Calculated properties

(110) surface of tantalum carrying 0.8 Cl per nm² on the terrace, etch step *TaCl3 + *Cl → TaCl4(g) (the Ta is an adatom, and takes Cl from the terrace), lateral cell area of 1.23 nm²; r2SCAN+rVV10 (remark: its electronic state is in doubt); tantalum-chlorine distance in the transition-state geometry, for the bond that forms 2.84 Å; Ta–Cl separation at the saddle point (shortest of 3 bonds broken in the reaction) 2.54 Å; length of the longest of 3 scissile Ta-Cl bonds in the transition-state geometry 4.35 Å; lower bound on the imaginary-mode wavenumber of the transition state 93 1/cm